First-principles data

We ran DFT-PBEsol on AuCa4Cu [No. 97] (biaxially strained by +2% in the (001) plane) and found that its D(E) averaged from about 0.2 eV below to about 0.2 eV above E_F is 0.736 states/eV per atom, its energy difference ΔE with respect to the unstrained lattice is 4.576 meV per atom and its mean in-plane stress σ_∥ (positive = tensile) is 1.208 GPa.
When Ti2Ge [P63/mmc] (on the lattice of Ti2Sn) is calculated with DFT-PBEsol, the D(E) averaged from about 0.2 eV below to about 0.2 eV above E_F is 0.682 states/eV per atom and the highest spin magnetic moment among all atomic sites is 0.000 μB.
We ran DFT-PBEsol on CdZn3Se4 [P-43m] (remark: without LO-TO splitting) and found that its highest-frequency Γ mode without LO–TO splitting is 211 cm⁻¹.
When Pt2RuZr3 [No. 123] is calculated with PBEsol+DMFT, the computed band gap E_g is 0.00 eV.